DFT results

alpha-SnO, fluorine atom occupying an oxygen lattice site (F_O), charge +1, atom: O with 4 Sn at 2.15 to 2.26 Å, 3.9 Å from the defect
functional: PBEsol ΔSCF on r²SCAN geometries
remark: such values missed their lab check
core-level O 1s binding-energy shift (relative to the perfect crystal): 0.31 eV

amorphous SiO2 slab terminated with OH at an areal density of 4.1 nm⁻², etch step (*O)3SiF + HF(g) + iPrOH(g) → (*O)2SiF2 + *OH + CH3(CH(CH3)(OH))(g) (HF breaking the Si-O back bond, with iPrOH as the proton's relay), at the Si atom initially bonded to one F (1.58 Å) and three O (1.60, 1.61, 1.63 Å), 1.61 Å bond cleaved, 1.45 nm² surface cell
functional: r²SCAN+rVV10
remark: this method missed its lab check on barriers; one patch of a glass that a learned potential made; one site of one small amorphous model; the reference surface relaxed to a lower form; the surface is metastable, as it has a lower form
activation barrier (from the adsorbed state): 0.81 eV
transition-state energy (relative to the separated reactants): -0.58 eV
reverse barrier (from the adsorbed products): 1.49 eV

InP [F-43m, #216], perfect 0° (screw) dislocation, Burgers vector 1/2⟨110⟩, line along ⟨110⟩, core structure: glide set, reconstructed with a double period, dipole array with cores 20 Å apart
functional: r²SCAN
remark: not checked against measurements
shortest In-P bond (at the core): 2.52 Å
longest In-P bond (at the core): 2.69 Å
P-P bond length (at the core): 2.26 Å
In-In bond length (at the core): 2.95 Å

a-InGaO (In:Ga = 3:1), In atom (bonded to 4 O; to 5 O without the defect; 2.17 Å from the defect) at an O vacancy holding one H (charge -1; as H on metal; the missing O was bonded to 4 In; nearest metals Ga at 1.6 Å, In at 2.2 Å, In at 2.3 Å, In at 2.6 Å and In at 3.7 Å)
functional: r²SCAN
remark: such values missed their lab check, which had only other elements; a learned potential made the glass; it may ionize in a larger cell; metals trap two of the electrons, and in HSE06 such forms are almost never as stable as charge +1
quadrupole coupling C_Q of ¹¹⁵In: 327 MHz
field-gradient asymmetry η: 0.24

free-standing (100) slab of polar orthorhombic (Pca21) ZrO2 with 6 cation layers, polar axis c, 1×2 cell, bare, doped with 1 La for Zr and 1 interstitial H per 51 Å² cell, dopants in the outermost cation layer
functional: PBEsol on r²SCAN+rVV10 geometries
remark: the same calculation in r2SCAN+rVV10 missed its lab check; the doped film is only metastable
segregation energy from the film's middle (negative if favorable): -2.198 eV per La

WN [Pm-3m], dissolved Cu, rich limits set by the pure elements or spontaneous vacancies, ignoring other compounds
functional: PBEsol on r²SCAN geometries
remark: not checked against measurements; this route is in doubt
equilibrium activation energy of diffusion as an interstitial, from its most stable site (W-rich): 4.20 eV
equilibrium activation energy of diffusion as an interstitial, from its most stable site (N-rich): 4.43 eV

Bi-substituted polar orthorhombic ZrO2 with Bi on 18.8% of cation sites and 4.69% of the O sites vacant to compensate it, unstressed, disorder represented by a single Zr26Bi6O61 quasirandom cell
functional: LDA
remark: not checked against measurements; a more distorted form of the stress-free polar phase is lower
lattice constant a: 5.300 Å
lattice constant b: 5.088 Å
lattice constant c: 5.110 Å

SrTiO3 (perovskite, 8 f.u. cell, 5 Ca in place of Sr), one quasi-random supercell, stress: none, space group: Pm, pseudocubic axes: a ≤ b ≤ c
functional: LDA
remark: not checked against measurements; the perovskite cell's tilts and polarity may come from its cation order; omits the quantum motion that keeps real SrTiO3 non-polar; includes local shifts around the defects
mean polar displacement of Ti along a: 0.000 Å
mean polar displacement of Ti along b: 0.037 Å
mean polar displacement of Ti along c: 0.038 Å

monoclinic P21/c ZrO2 with 3.12% cation-site Be doping and 1.56% of O sites vacant for charge compensation, polar-phase (001) in-plane lattice, ε_∥ = 0%, this phase in its lowest-energy epitaxial orientation, single quasirandom Zr31BeO63 supercell
functional: r²SCAN+rVV10
density: 5.717 g/cm³
effective polar phonon frequency: 348 cm-1

La-doped rutile TiO2 with 2 La replacing Ti and 1 O vacancy per 12 formula units, lowest-energy configuration found, relaxed to zero stress, space group P1, parent rutile axes with a ≤ b
functional: LDA
remark: not checked against measurements; the rutile cell is probably only metastable; the rutile cell is partly reconstructed; the rutile cell can't hold a distortion that may lower it
lattice constant a: 4.438 Å
lattice constant b: 4.670 Å
lattice constant c: 3.189 Å
volume per formula unit: 32.87 Å³
largest deviation of a cell angle from 90°: 4.9 degrees

the gas-phase reaction AlH2(iPr-amd) → AlH2(CH3) + CH3CH(CH3)NC(CH3)NCHCH3, iPr-amd: N,N'-diisopropylacetamidinate
functional: transition-state theory on r²SCAN-D4//PBE0-D3(BJ) with Lindemann falloff
remark: the same calculation in ωB97M-V missed its lab check on main-group rates; the saddle lies below the separated products; a bond opens before this saddle, over an unknown barrier
log10 of an upper bound on the rate constant in s⁻¹ (300 °C, in 100 Pa of N2): -6.3

dissociative electron ionisation of an isolated AlH(OH)2 molecule into Al(OH)2⁺, atomic hydrogen and 2 outgoing electrons
functional: PBE0-D3(BJ)//ωB97X-D3(BJ)
remark: not checked against measurements; a structure keeps a stray imaginary mode
thermochemical threshold energy at 0 K: 10.83 eV